| Compound | Symmetry | Case | Method | Strain energy E$_s$ [meV atom⁻¹] | avg. in-plane stress (+ = tension) [GPa] |
|---|---|---|---|---|---|
| Ge$_3$Si$_6$Sn | R3m | +1.2% (0001) biaxial strain | r2SCAN+SOC | 3.760 | 2.212 |